Calculations on ZrCaTeO₆ in P312 with r2SCAN yield a heat of formation of -2.5 eV atom⁻¹.

Calculations on Mg3W4Mo4B8 in I-4m2 with r2SCAN+rVV10 yield a heat of formation of -0.4 eV atom⁻¹.

Calculations on Th₂BaSi₆ in P6/mmm with r2SCAN+rVV10 yield a heat of formation of -0.5 eV atom⁻¹.

Calculations on PaCsO₃ in Cmmm with r2SCAN+rVV10 yield a heat of formation of -3.3 eV atom⁻¹.

Calculations on Cs2ZnO2 in I4/mmm with r2SCAN+rVV10 yield a heat of formation of -1.4 eV atom⁻¹.

Calculations on RuLaPO in P4/nmm with PBE yield a heat of formation of -2.1 eV atom⁻¹.

With r2SCAN, we obtain for Al₂ThSi₂ in P4/mmm a heat of formation of -0.4 eV atom⁻¹.

With r2SCAN, we obtain for ScReB4 in Cmmm a heat of formation of -0.6 eV atom⁻¹.

Calculations on SrLi₂O₂ in P3̄m1 with r2SCAN yield a heat of formation of -2.3 eV atom⁻¹.

With r2SCAN, we obtain for LiPN2 in Pna21 a heat of formation of -1.0 eV atom⁻¹.

With r2SCAN, we obtain for Sr5Al9 in R-3m a heat of formation of -0.3 eV atom⁻¹.

Calculations on Ni5Al4Si6 in I-4 (no spin) with r2SCAN yield a heat of formation of -0.5 eV atom⁻¹.